Simulation summary

Within BEEF-vdW, 4H-BaRuO3 [P63/mmc] is found to have a DOS within ~0.4 eV of EF of 0.625 states/eV per atom.
Mg5Rh6Bi [Cmmm] was studied in PET-OMAD-S (machine-learned potential), where its wavenumber of the lowest-lying optical phonon at the Brillouin zone centre (negative if imaginary) equals 84.90 cm⁻¹.
Within optB88-vdW, Sb_Sn in Pd5SnP [No. 123] (1 in every 4 substituted) (remark: doubtful: it includes the strain energy of another functional's geometry) is found to have a substitution energy of 0.49 eV.
Within DFT-LDA, a (1 0 0) slab of Ta3Mo [No. 139] (film 6.9 angstroms in thickness) is found to have an electron work function of 4.61 eV.
Al_Si in TcSi [No. 198] (1 in every 16 substituted) was studied in GGA-PBEsol, where its substitution energy equals 0.60 eV.
Within r²SCAN, LaNi3Si2 [P63/mmc] is found to have an E_f of -0.70 eV/atom.
Neutral V_Cu in PtCuAl6 [No. 47] (32-atom simulation cell) was studied in MS2, where its DOS within ~0.4 eV of EF equals 0.384 states/eV per atom.
Neutral V_Y (next to 1 Cu and 6 Pd) in Y4Pd3Cu [No. 25] (32-atom simulation cell) was studied in GGA-PBEsol, where its DOS within ~0.4 eV of EF equals 0.681 states/eV per atom.
Within HSE, neutral Cu_i in LaSc3O6 [No. 146] (40-atom supercell, referenced to the pure elements) is found to have a formation energy E_f of 4.64 eV.
Neutral Si_Nb (site 1 of 3) in Nb10Si6C [No. 162] (34-atom simulation cell) was studied in r²SCAN, where its DOS within ~0.4 eV of EF equals 0.433 states/eV per atom.
Within HSEsol, a (11-20) slab of LiTl2GaF6 [No. 164] (film 8.8 angstroms in thickness) is found to have a calculated energy band gap of 6.06 eV.
Within GGA-PBEsol, neutral Ti_W (site 2 of 2) in W2TiSi2C5 [No. 160] (40-atom supercell, referenced to the pure elements) is found to have a formation energy E_f of -1.48 eV.